- Mg4NiO5 (#12): r2SCAN+U net magnetization 0.25 T
- CoRhIr6 (#123): r²SCAN avg. Bader vol. (Co) 9.3 Å^3, avg. Bader vol. (Rh) 12.5 Å^3, avg. Bader vol. (Ir) 14.8 Å^3
- C12H24Br2CaN6O7 (C2): r2SCAN+rVV10 2p-projected electron count per C site in the occupied bands 2.6, barycentre of the filled part of the C 2p band referenced to the valence band edge Ev -5.35 eV, 2p-projected electron count per O site in the occupied bands 4.9, barycentre of the filled part of the O 2p band referenced to the valence band edge Ev -3.69 eV, 2p-projected electron count per N site in the occupied bands 3.7, barycentre of the filled part of the N 2p band referenced to the valence band edge Ev -5.87 eV
- MgInSb (Pnma): HSE06 calculated smallest direct band-gap energy Eg,dir 0.69 eV, calculated band gap including spin-orbit coupling 0.29 eV, calculated smallest direct gap including spin–orbit coupling (SOC) 0.68 eV
- Cs6Au2I2Cl (#12): r2SCAN+rVV10 net magnetization 0.020 T, spin polarization at the Fermi level 16 %
- TlY(CO3)2 (#15): r2SCAN shifted to the HSE06 gap refractive index (589 nm, 20° from c) 1.75, refractive index at 589 nm for light polarized along b 1.84, 589 nm refractive index along an indicatrix axis inclined at 41° to a 1.88
- CaY4Se5 (#87): r²SCAN heat of formation -2.06 eV/atom
- Cs2HgI2Br2 (#11): r2SCAN+rVV10 mean Bader charge on cesium atoms 0.84 e, mean Bader charge on mercury atoms 0.50 e, mean Bader charge on iodine atoms -0.47 e, mean Bader charge on bromine atoms -0.62 e
- C9H11N3O4 (#4): r2SCAN+rVV10 energy above hull (E_hull) 163 meV per atom, cohesive energy Ec 4.88 eV/atom, D_calc 1.59 g/cc
- CsBiSn2Br8 (#2): r2SCAN+rVV10 shortest Sn–Br bond length 2.68 angstrom, shortest Bi–Br bond length 2.85 angstrom, shortest Cs–Br bond length 3.51 angstrom
- Sc4NBrCl4 (#12): r²SCAN heat of formation -2.05 eV/atom
- Co2B2O5 (P-1): r2SCAN+U stiffness coefficient c45 -10.9 GPa, stiffness coefficient c46 10.4 GPa, stiffness coefficient c56 -7.3 GPa
- NaSrI3 (P-6): r2SCAN+rVV10 5p-projected electron count per I site in the occupied bands 5.7, barycentre of the filled part of the I 5p band referenced to the valence band edge Ev -1.10 eV
- RbKAs2P (#69): r2SCAN+rVV10 shifted to the HSE06 gap real part of the refractive index for E ∥ a at 589 nm 2.49, refractive index at 589 nm for light polarized along b 1.90, real part of the refractive index for E ∥ c at 589 nm 2.44
- Ba2RhAu (#38): r²SCAN 5p-projected electron count per Ba site in the occupied bands 6.0, barycentre of the filled part of the Ba 5p band referenced to the Fermi energy -13.68 eV, 4d-projected electron count per Rh site in the occupied bands 9.0, barycentre of the filled part of the Rh 4d band referenced to the Fermi energy -1.07 eV, 5d-projected electron count per Au site in the occupied bands 9.8, barycentre of the filled part of the Au 5d band referenced to the Fermi energy -4.53 eV
- HfTaMo14 (Cmmm): r²SCAN avg. Bader vol. (Hf) 13.1 Å^3, avg. Bader vol. (Ta) 15.4 Å^3, avg. Bader vol. (Mo) 16.3 Å^3
- LaPd2PtP (#129): r²SCAN stiffness coefficient c11 193 GPa, stiffness coefficient c12 89.3 GPa, stiffness coefficient c13 117 GPa, stiffness coefficient c33 219 GPa, stiffness coefficient c44 52.9 GPa, stiffness coefficient c66 50.2 GPa
- Ca3AuSn3Bi2 (P-62m): r2SCAN+rVV10 ⟨ε2^inter⟩ (800–2500 nm) 30
- La3Ir4Zn7 (#12): r²SCAN DOS at EF 0.44 per eV per atom
- Pd6CuGa2 (P42/mnm): r²SCAN interband contribution to ε2 at 0.5 eV 57, interband contribution to ε2 at 0.75 eV 43, interband contribution to ε2 at 1 eV 33, interband contribution to ε2 at 1.25 eV 27, interband contribution to ε2 at 1.5 eV 22, interband contribution to ε2 at 2 eV 17
- Sr2Pd2Ag (#71): r²SCAN (remark: metallic, and in good metals electrons carry most of the heat) Pugh's ratio B/G 2.63, vl 3.64 km s⁻¹, shear-wave speed cs 1.83 km s⁻¹, average acoustic velocity 2.05 km s⁻¹, Debye temperature 210 K, minimum phonon thermal conductivity 0.48 W/m-K
- Ca2FeNi3As4 (#115): r²SCAN shortest Ni–As bond length 2.36 angstrom, shortest Fe–As bond length 2.44 angstrom, shortest Ca–As bond length 3.13 angstrom
- Ca2RhSi2 (#12): r²SCAN DOS at EF 0.38 per eV per atom
- Ta3Nb2Pt (#123): r²SCAN 5d-projected electron count per Ta site in the occupied bands 3.9, barycentre of the filled part of the Ta 5d band referenced to the Fermi energy -2.17 eV, 4d-projected electron count per Nb site in the occupied bands 4.4, barycentre of the filled part of the Nb 4d band referenced to the Fermi energy -1.88 eV, 5d-projected electron count per Pt site in the occupied bands 8.8, barycentre of the filled part of the Pt 5d band referenced to the Fermi energy -4.41 eV
- Y6Au5Sn (#65): r²SCAN bare conduction-electron plasma energy Ep 3.61 eV, lowest of the three principal unscreened plasma energies 3.31 eV, energy of the lowest-lying plasmon 11.99 eV, plasmonic quality factor −ε1/ε2 at 633 nm 0.09, αs (opaque sample) 43 %, daylight transmittance of a 10 nm film 36 %
- Mg4Rh3 (I4/mmm): r²SCAN bare conduction-electron plasma energy Ep 5.72 eV, lowest of the three principal unscreened plasma energies 5.56 eV, energy of the lowest-lying plasmon 14.65 eV, plasmonic quality factor −ε1/ε2 at 633 nm 0.44, αs (opaque sample) 36 %, daylight transmittance of a 10 nm film 34 %
- Nb2Ru5GaSi2 (#127): r²SCAN absorption cross section per unit volume of a small sphere in water from 400 to 700 nm 9.2 μm²/μm³, absorption cross section per unit volume of a small sphere in water from 700 to 1350 nm 3.5 μm²/μm³
- Fr3As2Br9 (#164): r2SCAN+rVV10 energy separation ΔE to the next valence band 0.49 eV
- MnTi4Se8 (R-3m): r²SCAN shortest Ti–Se bond length 2.56 angstrom, shortest Mn–Se bond length 2.66 angstrom
- TiV5Sn2 (#115): r²SCAN closest V–V contact distance 2.50 angstrom, shortest Ti–V bond length 2.54 angstrom, shortest V–Sn bond length 2.82 angstrom
- PdAl6Si2 (#189): r²SCAN shortest Al–Si bond length 2.50 angstrom, shortest Pd–Al bond length 2.55 angstrom
- NiPdSe2 (#2): r²SCAN Drude plasma energy ħΩ_p 0.49 eV, square root of the mean-square Fermi velocity 2.03 ×10⁵ m/s, ρλ 475 ×10⁻¹⁶ Ω m², minimum plasma energy ħω_p 0.33 eV, highest plasma frequency ωp in any direction 0.61 eV, ρ × λ (best axis) 338 ×10⁻¹⁶ Ω m²